DFT results

When LiLa₄AuO₈ (Cmmm) is calculated with r²SCAN, the rms displacement along one axis at 298 K (Li) is 0.125 Å, the rms displacement along one axis at 298 K (La) is 0.069 Å, the rms displacement along one axis at 298 K (Au) is 0.066 Å and the rms displacement along one axis at 298 K (O) is 0.089 Å.
We ran r²SCAN on Ag₃P₁₁ (Cm) and found that its largest Pockels coefficient is 1.53 pm/V, its largest n3r is 51.4 pm/V and its largest n3r over the permittivity along the field is 4.64 pm/V.
We ran r2SCAN+rVV10 and r2SCAN on Na₂HPO₃·5H₂O (Pmn2₁) and found that its strongest infrared line is 3460 cm-1, its strongest infrared line's intensity is 2608 km/mol, its total infrared intensity is 17556 km/mol and its highest polar longitudinal frequency is 3603 cm-1.
When Cu₂GaAlSe₂S₂ (C2) is calculated with r²SCAN (remark: signs depend on the cell's orientation), the second-harmonic coefficient (d23) is -13.0 pm/V, the second-harmonic coefficient (d16) is 7.37 pm/V, the second-harmonic coefficient (d22) is -5.61 pm/V and the second-harmonic coefficient (d14) is -4.46 pm/V.
When holes in MgZn3Te4 (I-42m) is calculated with HSE06 + spin-orbit coupling, the highest power factor over relaxation time (300 K) is 6.1 ×10¹⁰ W/(m K² s), the highest power factor over relaxation time (600 K) is 18 ×10¹⁰ W/(m K² s) and the highest power factor over relaxation time (900 K) is 33 ×10¹⁰ W/(m K² s).
When LiNiH₃ (Pm-3m) is calculated with r²SCAN, the plasma energy is 6.3 eV, the root mean square Fermi speed is 0.85 ×10⁶ m/s, the coupling weighted logarithmic mean phonon energy is 75 meV, the coupling weighted root mean square phonon energy is 110 meV, the lambda times mean square phonon energy is 3500 meV² and the phonon energy below which half of lambda lies is 88 meV.
When electron transport in Sr₃SnTe₄ (P4/mmm) is calculated with r2SCAN + spin-orbit coupling (remark: The undoped crystal's own electrons and holes change the coefficient by 10 μV/K or more up to 10¹⁸ per cm³ at 900 K, and the second set's often at heavier doping and lower temperature too. Those values hang on the gap, and on giving electrons and holes the same relaxation time. r2SCAN usually makes a gap too narrow. HSE06 gives these bands a gap of 1.06 eV), the highest power factor over relaxation time (300 K) is 19 ×10¹⁰ W/(m K² s), the highest power factor over relaxation time (600 K) is 55 ×10¹⁰ W/(m K² s) and the highest power factor over relaxation time (900 K) is 96 ×10¹⁰ W/(m K² s).
When K₃Cu(CN)₄ (R3c) is calculated with r²SCAN (remark: signs depend on the cell's orientation), the Pockels coefficient (r33) is 1.68 pm/V, the Pockels coefficient (r13) is -1.51 pm/V, the Pockels coefficient (r22) is 1.19 pm/V and the Pockels coefficient (r51) is -0.23 pm/V.
When AuGe2S2 (C2/m) is calculated with r2SCAN + spin-orbit coupling (remark: The undoped crystal's own electrons and holes change the coefficient by 10 μV/K or more up to 10²¹ per cm³ at 300 K, up to 10²¹ at 600 K and up to 10²¹ at 900 K, and the second set's often at heavier doping and lower temperature too. Those values hang on the overlap, and on giving electrons and holes the same relaxation time. r2SCAN can close a real gap. HSE06 gives these bands no gap), the undoped Seebeck coefficient (best conducting, 300 K) is 20 μV/K, the undoped Seebeck coefficient (best conducting, 600 K) is 25 μV/K, the undoped Seebeck coefficient (best conducting, 900 K) is 26 μV/K, the undoped Seebeck coefficient (second, 300 K) is 17 μV/K, the undoped Seebeck coefficient (second, 600 K) is 23 μV/K and the undoped Seebeck coefficient (second, 900 K) is 20 μV/K.
We ran r2SCAN+rVV10 on NH₄(HF)₃F (R3c) and found that its mean on site force constant (N) is 1071 N/m, its mean on site force constant (H) is 240 N/m and its mean on site force constant (F) is 205 N/m.
When Ge₃Si₂O(PO₄)₆ (P-31c) (temp. 300 K) is calculated with r²SCAN, the cubic forces at classical thermal displacements percent of harmonic is 12, the four phonon percent of heat carrying phonons scattering is 17 and the tunnelling percent of conductivity is 30.
When Cs3HSe2O8 (C2/m) is calculated with r²SCAN (remark: has imaginary modes), the electronic permittivity is 2.52, the refractive index is 1.59, the birefringence is 0.046, the reflectance below the gap is 0.052, the electronic polarisability is 22.0 Å³ per formula unit and the highest polar longitudinal frequency is 1556 cm-1.
We ran r2SCAN+rVV10 on Ca₅MgSe₆ (C2/m) and found that its mean on site force constant (Ca) is 85 N/m, its mean on site force constant (Mg) is 42 N/m and its mean on site force constant (Se) is 88 N/m.
When orthorhombic Ga₂Se₃ is calculated with r2SCAN+rVV10, the rms displacement along one axis at 0 K (Ga) is 0.045 Å and the rms displacement along one axis at 0 K (Se) is 0.044 Å.
When ZnInPS (R3m) is calculated with HSE06 + spin-orbit coupling, the undoped conductivity over relaxation time (a, 900 K) is 0.00016 ×10¹⁸ per Ω m s and the undoped conductivity over relaxation time (c, 900 K) is 0.00012 ×10¹⁸ per Ω m s.
When electron transport in SrLaAgSe₂S (Cmcm) is calculated with HSE06 + spin-orbit coupling, the Seebeck coefficient at 900 K (doping 1e+18 per cm³) is -606 μV/K, the Seebeck coefficient at 900 K (doping 1e+19 per cm³) is -409 μV/K, the Seebeck coefficient at 900 K (doping 1e+20 per cm³) is -220 μV/K and the Seebeck coefficient at 900 K (doping 1e+21 per cm³) is -74 μV/K.